DFT results

## Na3SbO (space group P-1)
r2SCAN+rVV10 results
V/N: 23.5 Å^3/atom

## La2AcBC2N (space group Cmcm)
r²SCAN results
mass per unit volume: 7.11 g/cm^3
decomposition energy ΔEd (compound minus competing phases): 29 meV per atom
cohesive energy Ec: 6.06 eV/atom
N(EF): 0.31 per eV per atom

## Zr3Mo2Ga3B (space group P6_3/mcm)
GGA-PBEsol results
heat of formation: -0.57 eV/atom

## Re2RuN (0001) (space group P-6m2)
r²SCAN results
E_vac − EF: 5.73 eV